Relaxed structures from a DFT study of interstitial N near the interface of amorphous Al2O3 on amorphous InGaZnO4

They can include metastable forms and reference structures, such as a clean host or a free molecule. Learned potentials proposed many of the starting structures, and made any amorphous part.

A periodic cell (Al52Ga20In20NO158Zn20, charge +5), relaxed in r2SCAN:
271
Lattice="11 0 0 0 11 0 0 0 25.6374" pbc="T T T"
Ga 8.282 3.722 0.267
O 7.571 9.456 0.262
O 0.272 9.894 0.251
In 2.583 3.927 0.528
Zn 6.939 0.217 0.707
Zn 3.555 0.506 0.704
O 5.673 7.157 0.651
Ga 5.687 5.267 1.089
O 8.989 5.262 1.125
In 3.556 7.484 1.103
In 9.417 9.073 1.063
O 5.844 3.21 1.193
In 10.97 6.122 1.181
O 1.388 7.707 1.169
O 3.84 5.359 1.379
O 9.124 2.737 1.623
O 3.355 9.787 1.635
O 3.099 2.167 1.675
Zn 0.041 2.858 1.653
O 0.411 0.944 1.752
Zn 1.477 9.649 1.833
O 0.945 4.446 2.2
O 5.819 0.252 2.381
O 8.799 10.62 2.438
O 9.669 7.511 2.53
Ga 5.784 2.085 2.572
O 6.423 5.54 2.855
Zn 8.472 5.8 2.978
Ga 10.377 0.273 3.099
O 4.34 7.668 3.098
Ga 2.861 1.972 3.462
Zn 8.86 2.84 3.523
O 0.418 9.717 3.492
In 4.298 9.866 3.51
O 1.086 6.693 3.73
O 7.169 2.066 3.805
O 4.608 2.663 3.917
Zn 5.003 4.67 3.91
Ga 10.767 7.968 3.948
Ga 1.357 4.848 3.975
In 7.386 10.882 4.099
O 9.437 4.503 4.224
Zn 2.908 7.083 4.235
O 2.955 0.347 4.271
In 6.089 7.3 4.271
O 1.689 2.992 4.396
O 10.138 1.473 4.476
O 6.044 9.356 4.493
O 3.245 5.172 4.561
O 7.998 6.839 4.93
Zn 1.604 10.133 5.035
O 2.97 8.78 5.101
O 8.827 10.042 5.402
Ga 5.776 2.396 5.459
O 6.253 4.197 5.478
Zn 0.147 2.941 5.638
O 10.729 8.149 5.754
O 6.632 0.878 5.923
O 0.894 4.885 5.906
In 8.382 4.949 5.931
O 5.128 6.781 6.113
In 2.814 3.993 6.33
In 9.798 0.53 6.43
In 8.725 8.206 6.498
O 4.232 2.37 6.651
Zn 0.379 6.548 6.682
O 0.875 10.753 6.736
In 3.904 8.235 6.892
Zn 2.795 0.877 7.029
O 9.754 2.638 7.014
Zn 5.73 5.251 7.139
O 1.565 2.487 7.171
O 9.503 6.255 7.267
O 4.174 10.334 7.275
O 1.777 7.692 7.606
O 7.038 8.754 7.596
In 6.389 10.763 7.597
O 7.446 4.486 7.795
Ga 0.856 9.309 7.898
O 4.039 4.607 7.995
O 8.457 0.415 8.071
In 8.094 2.551 8.465
Ga 4.457 2.578 8.574
O 10.172 9.083 8.629
O 6.131 1.811 8.697
In 0.279 3.014 8.74
Zn 8.746 5.512 8.928
O 4.257 8.194 8.996
O 3.389 1.062 9.093
Ga 3.948 10.119 9.178
In 6.403 8.048 9.441
O 2.027 9.708 9.409
O 0.015 1.135 9.591
O 9.476 3.795 9.603
Zn 2.145 7.628 9.581
O 5.897 5.989 9.685
O 5.783 10.245 9.738
Ga 4.215 5.246 9.752
In 9.429 10.882 9.85
O 8.324 7.12 9.886
O 1.684 3.914 9.999
Zn 1.728 0.53 10.085
Ga 9.945 7.928 10.166
O 4.455 3.451 10.296
O 0.419 6.897 10.357
Zn 6.232 1.06 10.549
O 8.158 1.441 10.566
O 3.077 6.356 10.713
Ga 2.887 3.041 11.211
Zn 6.789 5.553 11.336
O 9.758 9.421 11.298
In 9.164 2.869 11.625
In 1.082 5.282 11.555
O 2.265 1.404 11.702
O 6.817 8.692 11.856
O 3.763 9.22 11.942
Ga 4.011 7.315 12.047
O 8.006 4.505 12.235
O 5.416 1.098 12.258
O 10.891 3.578 12.333
O 2.788 4.271 12.544
O 5.403 6.273 12.481
O 8.353 7.325 12.565
Zn 5.24 10.239 12.61
N 7.479 8.123 12.784
O 10.32 0.744 12.858
Ga 10.428 9.848 12.981
Ga 1.084 1.369 13.081
O 0.665 8.504 13.335
Ga 2.474 9.198 13.373
Zn 4.291 4.895 13.512
O 0.529 5.689 13.547
O 3.016 7.338 13.577
Ga 6.005 1.985 13.72
O 7.906 2.27 13.792
O 5.839 3.791 13.858
Al 7.628 4.156 13.933
O 1.64 10.806 13.928
Al 0.063 4.085 14.101
O 6.232 10.241 14.298
O 0.994 2.603 14.352
Al 0.719 7.115 14.479
O 9.316 9.858 14.462
Ga 6.995 8.624 14.614
O 9.377 4.271 14.822
In 9.229 1.004 14.858
O 7.34 5.666 14.962
O 3.176 9.274 15.16
O 5.3 1.53 15.414
O 4.073 5.729 15.386
O 10.129 7.235 15.376
Al 3.586 7.524 15.421
O 5.635 7.647 15.463
Al 8.979 5.913 15.612
Al 1.96 10.439 15.73
O 1.874 6.823 15.769
Al 6.089 0.029 15.902
O 3.014 3.454 15.88
Al 5.78 5.802 15.923
Al 9.758 8.914 15.92
Al 1.363 2.568 16.109
O 0.596 4.312 16.076
Al 2.381 5.105 16.122
O 8.003 8.46 16.189
O 7.784 0.367 16.304
O 2.171 1.035 16.335
O 10.431 1.952 16.326
O 0.369 9.661 16.323
Al 4.552 2.833 16.447
O 5.735 4.149 16.75
Al 9.758 3.562 16.78
O 5.487 9.772 16.969
Al 6.474 8.198 17.133
O 8.92 5.173 17.209
O 8.042 2.873 17.282
O 3.864 7.676 17.366
O 6.59 6.383 17.514
Al 7.237 4.415 17.662
O 2.624 10.161 17.659
Al 7.889 1.222 17.855
O 4.248 1.962 17.94
O 2.452 5.236 17.892
Al 4.085 9.319 17.919
O 1.46 2.589 18.095
Al 0.86 9.593 18.077
Al 2.582 1.075 18.165
Al 2.661 6.89 18.408
O 10.281 3.511 18.565
O 1.301 7.972 18.601
O 10.115 9.097 18.607
O 6.461 0.589 18.679
Al 1.148 4.307 18.717
O 9.318 0.858 18.815
Al 10.874 1.812 18.835
O 6.816 8.512 18.838
O 0.829 0.208 18.88
O 0.097 5.738 19.001
Al 9.423 5.032 19.322
Al 7.206 6.774 19.256
Al 10.652 7.454 19.321
O 7.475 4.747 19.394
Al 5.077 1.547 19.49
O 8.943 6.819 19.463
O 4.53 9.348 19.674
Al 9.442 10.322 19.706
Al 6.363 10.001 19.848
O 3.304 0.889 19.889
O 3.436 6.744 19.989
O 1.896 4.222 20.388
O 5.929 6.393 20.433
O 5.943 2.825 20.486
O 0.449 1.904 20.553
O 7.964 10.252 20.58
Al 0.976 0.164 20.776
Al 6.131 4.624 20.847
Al 4.829 7.777 20.79
O 5.531 0.376 20.906
O 2.089 9.747 20.895
O 9.767 4.656 21.024
Al 3.762 10.509 20.979
Al 2.955 5.469 21.095
O 0.114 7.449 21.056
O 10.444 10.328 21.118
O 6.176 8.81 21.506
Al 1.333 2.99 21.551
O 4.365 4.587 21.715
Al 6.572 1.661 21.838
Al 1.687 8.19 21.837
Al 0.039 5.726 21.901
O 3.603 8.189 22.07
O 1.798 6.29 22.161
Al 7.583 9.624 22.189
O 8.239 2.321 22.264
O 7.17 4.84 22.344
Al 8.826 4.136 22.443
O 2.711 2.417 22.544
O 1.001 0.429 22.586
O 0.496 4.001 22.69
O 3.872 10.904 22.795
Al 10.592 10.218 22.916
Al 4.139 3.354 22.973
O 9.05 9.06 23.022
O 6.998 0.116 23.064
O 9.768 5.924 23.141
O 5.606 2.384 23.168
O 0.754 8.833 23.306
Al 2.474 0.818 23.355
Al 6.585 5.749 23.749
O 5.014 6.418 23.684
Al 4.148 7.911 23.696
Al 9.268 7.451 23.801
Al 5.351 10.821 23.781
Al 8.653 1.641 23.872
O 9.981 0.499 24.21
O 9.313 3.506 24.209
O 7.573 7.153 24.233
O 5.365 9.116 24.287
Al 0.099 3.913 24.369
O 4.063 3.467 24.733
O 2.817 8.032 24.801
O 2.151 0.499 25.011
Al 1.039 8.375 25.044
Al 5.7 2.614 25.056
O 6.702 4.6 25.127
O 7.509 1.941 25.226
O 1.003 5.13 25.245
Al 6.559 8.214 25.234
O 5.203 0.792 25.272
O 10.264 7.636 25.263
O 0.591 2.55 25.361
Al 0.437 0.722 25.512

A periodic cell (Al52Ga20In20NO158Zn20, charge +3), relaxed in HSE06:
271
Lattice="11 0 0 0 11 0 0 0 25.6374" pbc="T T T"
O 7.565 9.465 0.235
O 0.259 9.911 0.228
Ga 8.315 3.725 0.302
In 2.59 3.932 0.53
O 5.689 7.189 0.649
Zn 6.942 0.237 0.682
Zn 3.563 0.55 0.696
Ga 5.7 5.302 1.037
In 9.407 9.079 1.007
O 9.013 5.284 1.083
In 10.967 6.128 1.123
In 3.574 7.486 1.071
O 1.403 7.718 1.137
O 5.85 3.224 1.185
O 3.853 5.367 1.354
O 9.104 2.631 1.592
Zn 0.002 2.889 1.63
O 0.435 0.959 1.739
O 3.129 2.184 1.726
O 3.311 9.914 1.73
Zn 1.452 9.659 1.795
O 0.953 4.469 2.17
O 5.821 0.292 2.371
O 8.791 10.588 2.432
O 9.682 7.535 2.462
Ga 5.74 2.111 2.564
O 6.401 5.564 2.814
Zn 8.484 5.795 2.906
Ga 10.355 0.298 3.041
O 4.301 7.727 3.045
Ga 2.843 1.99 3.502
Zn 8.832 2.848 3.464
O 0.403 9.736 3.464
In 4.24 9.89 3.569
O 1.081 6.695 3.719
O 7.125 2.103 3.818
Zn 4.958 4.703 3.856
Ga 10.768 7.966 3.872
O 4.59 2.673 3.951
Ga 1.362 4.859 3.952
In 6.093 7.361 4.119
In 7.363 10.931 4.059
O 9.412 4.488 4.226
Zn 2.912 7.088 4.207
O 1.619 3.003 4.345
O 6.033 9.405 4.43
O 2.955 0.443 4.521
O 10.103 1.449 4.456
O 3.222 5.165 4.58
O 7.989 6.879 4.807
Zn 1.515 10.053 5.044
O 2.957 8.8 5.103
Ga 5.826 2.466 5.436
O 6.246 4.268 5.405
O 8.731 10.078 5.41
Zn 0.112 2.973 5.581
O 10.682 8.168 5.671
O 6.612 0.929 5.946
O 0.863 4.894 5.901
In 8.316 5.019 5.854
O 5.201 6.896 5.966
In 9.806 0.502 6.393
In 2.781 4.107 6.425
In 8.683 8.2 6.372
Zn 2.953 0.905 6.629
Zn 0.337 6.585 6.629
O 0.809 10.733 6.718
O 4.331 2.553 6.764
In 3.9 8.197 6.856
O 9.83 2.582 7.022
Zn 5.665 5.311 7.014
O 1.68 2.459 7.139
O 9.435 6.286 7.192
O 4.219 10.361 7.226
O 1.733 7.725 7.58
O 7.086 8.732 7.573
In 6.467 10.722 7.561
O 7.403 4.464 7.715
O 3.862 5.245 7.796
Ga 0.871 9.352 7.928
O 8.503 0.423 8.063
In 8.109 2.551 8.392
Ga 4.525 2.335 8.618
In 0.299 2.938 8.669
O 10.212 9.11 8.691
O 6.227 1.726 8.768
Zn 8.698 5.514 8.854
O 4.297 8.193 8.914
Ga 4 10.088 9.113
O 3.509 0.94 9.248
In 6.434 8.025 9.406
O 2.066 9.678 9.406
O 9.456 3.774 9.528
O 0.086 1.104 9.587
Ga 4.181 5.363 9.592
Zn 2.099 7.616 9.551
O 5.9 6.003 9.731
O 5.862 10.163 9.697
In 9.49 10.881 9.836
O 8.336 7.113 9.862
O 4.316 3.53 10.025
O 1.579 3.931 9.959
Zn 1.789 0.486 10.11
Ga 9.933 7.929 10.176
O 0.4 6.9 10.394
Zn 6.367 0.902 10.594
O 8.252 1.395 10.617
O 3.074 6.395 10.678
Ga 2.838 3.084 11.104
O 9.721 9.415 11.314
Zn 6.698 5.53 11.411
In 9.175 2.945 11.541
In 1.066 5.282 11.556
O 2.253 1.463 11.691
O 6.796 8.665 11.912
O 3.779 9.171 12.016
Ga 3.952 7.263 12.088
O 7.954 4.454 12.238
O 5.489 1.047 12.276
O 10.863 3.606 12.336
O 2.813 4.294 12.444
O 5.349 6.26 12.556
O 8.297 7.285 12.585
Zn 5.229 10.21 12.682
N 7.458 8.108 12.816
O 10.402 0.678 12.964
Ga 10.371 9.806 12.998
Ga 1.154 1.335 13.13
O 0.664 8.546 13.392
Ga 2.489 9.187 13.423
Zn 4.271 4.83 13.541
O 0.547 5.681 13.551
O 2.926 7.304 13.607
Ga 6.027 1.935 13.761
O 7.906 2.237 13.861
O 5.835 3.739 13.859
Al 7.632 4.105 13.951
O 1.818 10.839 13.975
Al 0.07 4.079 14.105
O 1.029 2.617 14.347
O 6.242 10.235 14.356
Al 0.772 7.104 14.48
O 9.276 9.816 14.489
Ga 7.032 8.634 14.661
O 9.39 4.261 14.808
In 9.244 0.981 14.884
O 7.347 5.621 14.968
O 3.192 9.22 15.205
O 4.081 5.708 15.4
O 10.149 7.21 15.363
O 5.307 1.504 15.455
Al 3.579 7.482 15.466
O 5.662 7.623 15.478
Al 8.993 5.889 15.604
O 1.875 6.79 15.81
Al 2.01 10.424 15.777
O 3.026 3.44 15.894
Al 5.793 5.78 15.928
Al 9.782 8.876 15.936
Al 6.108 0.017 15.967
Al 1.362 2.561 16.119
O 0.605 4.3 16.079
Al 2.38 5.081 16.159
O 8.028 8.419 16.226
O 7.807 0.35 16.333
O 10.44 1.952 16.313
O 0.383 9.651 16.326
O 2.167 1.031 16.37
Al 4.557 2.816 16.479
Al 9.767 3.547 16.8
O 5.747 4.126 16.755
O 5.496 9.735 16.987
O 8.924 5.15 17.194
Al 6.479 8.158 17.151
O 8.051 2.858 17.292
O 3.872 7.642 17.389
O 6.597 6.349 17.519
Al 7.251 4.407 17.667
O 2.639 10.145 17.658
Al 7.9 1.215 17.878
O 2.473 5.213 17.918
Al 4.09 9.288 17.932
O 4.244 1.957 17.971
O 1.461 2.594 18.106
Al 0.867 9.58 18.093
Al 2.578 1.072 18.195
Al 2.66 6.868 18.44
O 10.281 3.496 18.574
O 1.315 7.965 18.602
O 10.136 9.093 18.619
O 6.458 0.575 18.663
Al 1.143 4.314 18.738
O 9.335 0.851 18.819
Al 10.887 1.811 18.85
O 6.805 8.476 18.847
O 0.845 0.209 18.875
O 0.096 5.736 18.946
Al 9.445 5.042 19.323
Al 7.219 6.744 19.27
O 7.487 4.733 19.395
O 8.945 6.81 19.446
Al 10.666 7.435 19.351
Al 5.082 1.515 19.513
O 4.533 9.327 19.674
Al 9.458 10.315 19.711
O 3.313 0.852 19.902
Al 6.36 9.967 19.859
O 3.436 6.735 20.016
O 1.891 4.238 20.405
O 5.933 6.366 20.431
O 5.964 2.798 20.488
O 0.478 1.904 20.55
O 7.97 10.24 20.56
Al 0.985 0.165 20.783
Al 4.843 7.754 20.799
O 5.543 0.352 20.903
Al 6.132 4.603 20.858
O 2.064 9.735 20.883
O 9.8 4.664 21.015
Al 3.748 10.448 20.996
Al 2.956 5.473 21.14
O 0.116 7.45 21.061
O 10.437 10.372 21.126
O 6.2 8.795 21.487
Al 1.335 3.001 21.555
O 4.373 4.558 21.701
Al 6.593 1.654 21.845
Al 1.666 8.158 21.817
Al 0.075 5.762 21.885
O 3.617 8.259 22.045
O 1.838 6.285 22.226
Al 7.59 9.627 22.176
O 8.253 2.339 22.269
O 7.186 4.843 22.341
Al 8.862 4.183 22.441
O 1.009 0.438 22.586
O 2.709 2.428 22.55
O 0.493 3.998 22.688
O 3.871 10.923 22.791
Al 10.604 10.228 22.913
O 6.992 0.114 23.036
Al 4.146 3.349 22.97
O 9.057 9.072 23.015
O 9.782 5.915 23.133
O 5.606 2.378 23.161
O 0.767 8.847 23.299
Al 2.477 0.829 23.35
O 5.035 6.46 23.631
Al 6.581 5.765 23.73
Al 4.157 7.93 23.665
Al 9.284 7.451 23.771
Al 5.356 10.843 23.763
Al 8.695 1.704 23.877
O 9.993 0.528 24.205
O 9.333 3.517 24.216
O 7.588 7.163 24.209
O 5.372 9.139 24.264
Al 0.115 3.929 24.361
O 4.068 3.464 24.732
O 2.849 8.084 24.804
O 2.156 0.519 25.007
Al 5.724 2.632 25.043
Al 1.05 8.393 25.02
O 6.704 4.609 25.113
O 7.506 1.956 25.193
O 1.032 5.131 25.232
O 10.283 7.653 25.227
Al 6.555 8.217 25.199
O 5.208 0.806 25.26
O 0.613 2.57 25.357
Al 0.443 0.744 25.502

A periodic cell (Al52Ga20In20NO158Zn20, charge +2, net moment 1 μB), relaxed in HSE06:
271
Lattice="11 0 0 0 11 0 0 0 25.6374" pbc="T T T"
O 7.572 9.467 0.243
Ga 8.311 3.755 0.305
O 0.262 9.915 0.251
In 2.596 3.957 0.506
Zn 6.924 0.235 0.674
Zn 3.542 0.556 0.685
O 5.694 7.195 0.651
In 9.407 9.084 1.048
Ga 5.694 5.314 1.074
O 8.994 5.33 1.074
In 10.962 6.139 1.144
In 3.583 7.521 1.08
O 1.399 7.719 1.143
O 5.852 3.237 1.185
O 3.844 5.397 1.326
O 9.096 2.686 1.615
Zn 0.005 2.904 1.623
O 3.341 9.843 1.639
O 0.411 0.973 1.74
O 3.083 2.214 1.669
Zn 1.464 9.656 1.827
O 0.933 4.492 2.2
O 5.842 0.306 2.373
O 9.659 7.55 2.526
O 8.803 10.588 2.48
Ga 5.812 2.132 2.579
O 6.392 5.585 2.869
Zn 8.452 5.821 2.909
Ga 10.367 0.313 3.074
O 4.298 7.718 3.092
Ga 2.864 2.028 3.461
Zn 8.86 2.886 3.507
O 0.413 9.749 3.496
In 4.268 9.899 3.51
O 7.16 2.112 3.847
O 1.056 6.726 3.759
O 4.615 2.703 3.904
Ga 10.745 8.004 3.947
Zn 4.996 4.705 3.966
Ga 1.366 4.886 3.978
In 7.362 10.926 4.104
O 9.338 4.574 4.246
O 2.946 0.394 4.258
Zn 2.873 7.143 4.255
In 6.02 7.345 4.288
O 1.671 3.033 4.378
O 10.129 1.481 4.482
O 6.019 9.4 4.457
O 3.232 5.216 4.611
O 7.909 6.937 4.991
Zn 1.597 10.179 5.035
O 2.969 8.838 5.153
Ga 5.761 2.45 5.482
O 8.733 10.092 5.472
O 6.186 4.263 5.555
Zn 0.173 2.96 5.662
O 10.651 8.188 5.75
O 6.586 0.908 5.939
O 0.884 4.919 5.919
In 8.277 5.047 5.916
O 5.119 6.852 6.176
In 9.771 0.552 6.434
In 2.821 4.095 6.405
In 8.654 8.261 6.524
O 4.195 2.421 6.622
Zn 0.308 6.581 6.662
O 0.812 10.768 6.731
In 3.881 8.284 6.936
Zn 2.81 0.945 7.021
O 9.808 2.601 7.058
O 1.572 2.549 7.183
O 9.431 6.353 7.303
O 4.204 10.382 7.288
Zn 5.728 5.372 7.353
O 1.73 7.718 7.6
In 6.391 10.848 7.654
O 7.525 4.471 7.782
O 7.098 8.865 7.804
Ga 0.793 9.325 7.888
O 8.468 0.447 8.121
O 4.03 4.576 8.125
In 8.14 2.581 8.475
O 6.127 1.922 8.638
Ga 4.423 2.674 8.555
O 10.149 9.08 8.726
In 0.283 2.986 8.77
Zn 8.765 5.55 8.944
O 4.254 8.298 9.045
O 3.343 1.135 9.063
Ga 3.899 10.199 9.162
O 1.986 9.749 9.33
O 5.993 6.039 9.385
O 9.504 3.815 9.643
Zn 2.092 7.633 9.562
In 6.361 8.132 9.584
O 10.999 1.136 9.654
O 5.675 10.428 9.841
In 9.419 10.893 9.924
O 1.669 3.86 10.039
Zn 1.72 0.518 10.111
Ga 4.436 5.249 10.051
O 8.324 7.069 10.194
Ga 9.971 7.946 10.278
O 4.49 3.385 10.357
O 0.388 6.838 10.363
Zn 6.18 1.333 10.522
O 8.139 1.484 10.554
O 3.058 6.419 10.676
Ga 2.897 3.019 11.232
Zn 7.07 5.714 11.293
O 9.873 9.451 11.393
In 1.081 5.231 11.55
O 2.274 1.38 11.727
In 9.174 2.826 11.687
Ga 4.207 7.477 11.729
O 5.209 5.795 11.842
O 5.911 8.423 11.787
O 3.397 9.33 11.773
Zn 5.122 10.335 12.062
O 5.305 1.23 12.199
O 10.989 3.39 12.344
O 8.116 4.513 12.313
O 2.759 4.266 12.559
O 10.236 0.8 12.809
Ga 0.964 1.479 12.978
O 8.752 7.602 13.111
Ga 10.622 9.907 13.094
N 7.67 7.271 13.17
O 0.795 8.334 13.326
Ga 2.474 9.224 13.348
Zn 4.358 4.861 13.415
O 0.337 5.61 13.477
O 4.044 7.595 13.58
Ga 5.973 2.009 13.681
O 7.848 2.156 13.69
Ga 5.828 8.333 13.799
O 1.391 10.733 13.867
O 5.918 3.823 13.954
Al 7.758 4.088 14.013
Al 0.053 3.989 14.14
O 6.025 10.109 14.057
O 1.031 2.527 14.393
Al 0.585 6.985 14.475
O 9.522 9.943 14.56
O 9.4 3.794 14.842
In 9.253 1.068 14.866
O 7.471 5.624 15.016
O 3.058 9.211 15.128
O 5.327 1.455 15.358
O 4.15 5.655 15.361
O 1.994 6.694 15.44
Al 3.654 7.469 15.436
O 10.171 7.202 15.484
O 5.722 7.564 15.485
Al 1.89 10.399 15.726
Al 6.104 10.883 15.66
O 3.08 3.383 15.871
Al 5.841 5.686 15.907
O 0.657 4.284 16.01
Al 9.827 8.926 15.957
Al 1.415 2.516 16.125
Al 2.447 5.03 16.055
Al 8.639 6.467 16.125
O 7.752 0.282 16.205
O 2.222 0.972 16.313
O 10.511 1.871 16.443
Al 4.604 2.74 16.441
O 8.244 8.231 16.422
O 0.422 9.611 16.407
Al 9.786 3.543 16.687
O 5.771 4.078 16.79
O 5.508 9.725 16.843
Al 6.58 8.235 17.013
O 8.934 5.101 17.207
O 8.069 2.765 17.251
O 3.841 7.641 17.318
O 6.726 6.352 17.42
Al 7.293 4.283 17.676
O 2.685 10.125 17.682
Al 7.869 1.105 17.787
O 2.447 5.237 17.817
O 4.287 1.895 17.938
Al 4.154 9.28 17.885
O 1.524 2.577 18.057
Al 0.932 9.555 18.145
Al 2.615 1.023 18.166
Al 2.693 6.847 18.423
O 10.317 3.496 18.506
O 1.343 7.917 18.595
O 6.471 0.503 18.674
O 9.316 0.788 18.747
Al 10.875 1.778 18.691
Al 1.149 4.294 18.683
O 10.2 9.082 18.685
O 0.87 0.208 18.842
O 6.751 8.471 18.77
O 0.115 5.723 18.961
Al 7.215 6.752 19.203
Al 9.461 5.016 19.276
Al 10.678 7.421 19.348
O 7.485 4.696 19.378
O 8.945 6.795 19.367
Al 5.101 1.475 19.498
O 4.536 9.309 19.649
Al 9.461 10.306 19.708
Al 6.365 9.947 19.84
O 3.328 0.843 19.892
O 3.469 6.701 19.986
O 1.911 4.222 20.357
O 5.948 6.354 20.376
O 0.459 1.92 20.462
O 5.969 2.774 20.474
O 7.974 10.186 20.548
Al 0.968 0.197 20.749
Al 6.146 4.59 20.828
Al 4.853 7.737 20.779
O 5.546 0.324 20.904
O 2.036 9.74 20.859
O 9.779 4.673 20.992
Al 3.737 10.428 20.979
Al 2.958 5.453 21.113
O 0.092 7.457 21.066
O 10.423 10.411 21.128
Al 1.317 2.99 21.501
O 6.205 8.762 21.471
O 4.385 4.553 21.677
Al 6.593 1.636 21.836
Al 1.649 8.166 21.808
Al 0.064 5.761 21.862
O 3.612 8.267 22.015
O 1.836 6.281 22.183
Al 7.586 9.607 22.17
O 8.251 2.333 22.268
O 7.18 4.843 22.33
Al 8.854 4.179 22.423
O 2.703 2.439 22.519
O 1.001 0.477 22.553
O 0.485 3.989 22.657
O 3.856 10.92 22.781
Al 4.15 3.343 22.943
Al 10.602 10.248 22.903
O 6.986 0.098 23.026
O 9.06 9.071 23.012
O 9.789 5.92 23.129
O 5.605 2.362 23.151
Al 2.467 0.845 23.329
O 0.768 8.869 23.299
O 5.035 6.471 23.594
Al 4.149 7.936 23.646
Al 6.575 5.768 23.723
Al 9.286 7.455 23.777
Al 5.345 10.848 23.752
Al 8.698 1.715 23.882
O 9.993 0.53 24.203
O 9.324 3.528 24.207
O 7.584 7.168 24.201
Al 0.11 3.931 24.339
O 5.368 9.141 24.257
O 4.072 3.473 24.705
O 2.838 8.067 24.786
O 2.141 0.526 24.985
Al 5.722 2.642 25.04
Al 1.048 8.405 25.028
O 6.698 4.621 25.114
O 7.506 1.961 25.195
O 1.015 5.128 25.235
O 10.278 7.665 25.239
Al 6.557 8.223 25.199
O 5.2 0.811 25.253
O 0.587 2.572 25.346
Al 0.435 0.748 25.508
